Computed values

At the one-shot HSE06 on r2SCAN+rVV10 orbitals and geometries level, a free-standing (111) film of 10 cation layers cut from polar orthorhombic (Pca21) ZrO2 (polar axis c, with 1 × (OH⁻ added on the positive face and H⁺ added on the negative face) per 46 Å² cell) (remark: this method missed its lab check; sensitive to the arrangement of H; the k-mesh can miss a band edge) shows an ionisation energy (from the bulk band edge, polarization's positive face) of 7.70 eV and an ionisation energy (from the bulk band edge, polarization's negative face) of 7.08 eV.
At the one-shot HSE06 on r2SCAN+rVV10 orbitals and geometries level, a vacuum-separated HfO₂ (111) slab containing 5 cation planes and constructed from the non-centrosymmetric orthorhombic structure (space group Pca2_1) (polar along c, 1 × (2 N in place of 3 O) on each face of the 45 Å² cell) (remark: this method missed its lab check; the k-mesh can miss a band edge) shows an ionisation energy (from the bulk band edge, polarization's positive face) of 7.68 eV and an ionisation energy (from the bulk band edge, polarization's negative face) of 8.44 eV.
According to one-shot HSE06 on r2SCAN+rVV10 orbitals and geometries, a free-standing (101) film of 2 cation layers cut from tetragonal (P42/nmc) Hf0.5Zr0.5O2 (indexed on a 3.6 × 3.6 × 5.2 Å cell, Hf and Zr in alternate planes, with 4 H2O taken up on each face per 45 Å² cell) (remark: this method missed its lab check; sensitive to the arrangement of H; the k-mesh can miss a band edge) has an ionisation energy (from the bulk band edge, mean of both faces) of 6.67 eV.